First-principles data

Within GGA-PBE, a neutral Si-on-C antisite (site 5 of 6) in SnSi5C6 (P3m1) (36-atom cell, from the pure elements) is found to have a defect formation energy of 2.29 eV.

Hf substituting for Sc in La3Sc (Imm2) (11.1% Hf) was studied in r²SCAN, where its change in volume per atom equals -0.731 %.

The (100) surface of stishovite (SiO2) (P42/mnm) (10.6 Å film) was studied in DFT-LDA, where its electron affinity equals 4.19 eV. As measured, SiO2 (amorphous) has an electron affinity of 0.9 eV (298 K).

The (100) surface of Ge5Si (I-4m2) (8.1 Å film, hydrogen-capped) was studied in GGA-PBE, where its surface energy relative to the bulk and H2 molecules equals 0.314 J/m².

Within PBE+D3(BJ), WVO4 (P-6m2) is found to have a lattice constant a of 2.787 Å and a lattice constant c of 9.815 Å.

Within optB88-vdW, Zn(Al) (site 2 of 3) in Ga3Al3N5P (P3m1) (1 out of 9) is found to have a density of states within about 0.4 eV of the Fermi level of 0.039 states/eV per atom.

Pb(Ga) (site 3 of 3) in Ga3Al3P2As4 (P3m1) (1 out of 9) was studied in WC, where its calculated widest gap near the Fermi level equals 0.367 eV and its calculated gap between filled and empty levels equals 0.000 eV.

As(Si) in Zr3Cu4Si2 (P31m) (1 out of 6) was studied in GGA-PBE, where its density of states within about 0.4 eV of the Fermi level equals 0.420 states/eV per atom.

V(Te)⁰ (site 2 of 2) in Cd2SeTe (R3m) (supercell size: 32 atoms) was studied in HSE06@PBE (remark: doubtful), where its calculated gap between filled and empty levels equals 0.732 eV.

A (001) film of WGeSi (about 12 Å thick ({101} on the underlying tetragonal axes)) was studied in GGA-PBEsol, where its density of states within about 0.2 eV of the Fermi level equals 0.429 states/eV per atom.

Within GGA-PBE, Ga substituting for Al in B2 NiAl (Pm-3m) (1 in 16) is found to have a density of states within about 0.4 eV of the Fermi level of 0.437 states/eV per atom.

Within LAK, a neutral W-on-Nb antisite in Nb2W3 (I4/mmm) (25-atom cell) is found to have a density of states within about 0.4 eV of the Fermi level of 0.487 states/eV per atom.

A freestanding sheet of Hf2ZrSe6 (C2/m) (2 monolayers) was studied in DFT-LDA (remark: doubtful: it includes the strain energy of another functional's geometry), where its cleavage energy equals 0.35 J/m².

MnCoB4 (110) (Pmm2) (7.1 Å slab) was studied in DFT-LDA (remark: doubtful), where its density of states within about 0.2 eV of the Fermi level equals 0.439 states/eV per atom.

WVS4 (P-6m2) was studied in r²SCAN, where its density of states within about 0.4 eV of the Fermi level equals 0.158 states/eV per atom, its spin polarisation near the Fermi level equals -37.45 % and its largest spin moment on one atom equals 0.905 μB.

Within GGA-PBEsol, Al substituting for Si in YTiSi (P4/nmm) (12.5% Al) is found to have a lattice constant a of 4.003 Å, a lattice constant c of 7.545 Å, a mean distance from the doped site to its 9 nearest neighbours of 2.896 Å and a change in volume per atom of 1.081 %.